MgCp2 adsorbed on fluorinated β-Ga2O3(010), with 2.9 terminal F and 8.7 bridging F per nm², 0.73 intact molecules per nm² | r2SCAN+rVV10 (remark: not checked against measurements; partly dissociated, with a bond stretched by over 18%; the surface is metastable, as it has a lower form; a bond of the surface opens) | binding energy to the surface (negative if bound): -3.46 eV
HNEt2 adsorbed on hydroxylated anatase TiO2(001), with 4.7 terminal OH per nm², coverage 0.78 per nm², intact | HSE06-D3//r2SCAN+rVV10 (remark: not checked against measurements; the real surface's reconstruction is left out; at best metastable, as a reacted form is lower in r2SCAN+rVV10) | binding energy to the surface (negative if bound): -1.19 eV
NH3 adsorbed on bare AlN(10-10), coverage 1.08 per nm², intact | r2SCAN+rVV10 (remark: not checked against measurements) | binding energy to the surface (negative if bound): -1.94 eV
H2O adsorbed on a free monolayer of MoSe2, coverage 0.66 per nm², intact | HSE06-D3//r2SCAN+rVV10 (remark: not checked against measurements) | binding energy to the surface (negative if bound): -0.17 eV
Al(C2H5)3 adsorbed on Al-terminated θ-CuAl2(001) precovered with 15.7 Al per nm², supercell area of 1.46 nm² | optB88-vdW//rev-vdW-DF2 (remark: the same calculation in rev-vdW-DF2 missed its lab check on clean surfaces) | ΔE_ads (negative for stable adsorption): -1.25 eV | ΔΔE_ads vs. clean surface (positive = weaker binding): 0.05 eV
Mo(C6H6)2 adsorbed on TiN(111), with a full layer of O in the places of the next N, coverage 1.08 per nm², intact | rev-vdW-DF2 (remark: not checked against measurements; an idealized termination) | binding energy to the surface (negative if bound): -1.31 eV
(2,4-dimethylpentadienyl)(ethylcyclopentadienyl)ruthenium adsorbed on Si(100)-(2×1), with one Cl on each dimer atom, 0.85 intact molecules per nm² | RPBE-D3//r2SCAN+rVV10 (remark: not checked against measurements; the gap nearly closes, so it's sensitive to the cell and method) | binding energy to the surface (negative if bound): -0.61 eV
SiMe3(NMe2) adsorbed on diamond(100)-(2×1), with one H on each dimer atom, 0.99 intact molecules per nm² | HSE06-D3//r2SCAN+rVV10 (remark: not checked against measurements) | binding energy to the surface (negative if bound): -0.55 eV